Nb₅Cu₄Ge₄ (I4/m) by DFT (r2SCAN) → unscreened Drude plasma energy 2.47 eV, smallest principal value of unscreened ħω_p 2.18 eV, energy of the lowest-lying plasmon 19.09 eV, absorptance averaged over the solar spectrum in the opaque limit 45 %, visible light transmission (VLT) through a 10 nm film 24 %, energy width ΔE of the hyperbolic window 0.00 eV
C₁₆H₁₆CuN₄O₈ (P1̄) by r2SCAN+rVV10 → electron density-of-states effective mass 11 m0, conduction-band effective DOS at 300 K 9.4e+20 cm⁻³, energy distance to the next-lowest conduction band with the same spin orientation 0.36 eV, energy separation to the opposite-spin conduction band minimum 0.38 eV, hole effective mass 8.7 m0, density of states effective mass of holes 8.2 m0